DFT results

Hf3TiSe8, sheet by PBEsol => electron affinity χ 5.3 eV
SrGeF6 [Fm-3m], (110) surface, 8.9 Å film by WC => electron affinity χ 3.1 eV
hexagonal KLuO2(11-20) surface [#194], 8.4 Å thick by r2SCAN+D3(BJ)-ATM => electron affinity χ 0.9 eV
CdBr2 (cadmium bromide), thallium on the cadmium site in a sheet, substituted fraction x = 1/12 by PBEsol => electron affinity χ 5.8 eV
triclinic K2MnHgCl6(110) surface [#2], 3.6 Å thick by HISS (remark: not the ground state) => electron affinity χ 2.9 eV
SnPt2Se6 [P-31m], sheet, 2 layers by r2SCAN+D3(BJ) => electron affinity χ 4.5 eV
rhombohedral Ba2AuN(11-20) surface [#160], 4.0 Å thick by r2SCAN => electron affinity χ 1.5 eV
rhombohedral LiSbF6 (lithium hexafluoroantimonate) [#148], (10-10) facet, 4.5 Å thick by PBEsol => electron affinity χ 6.5 eV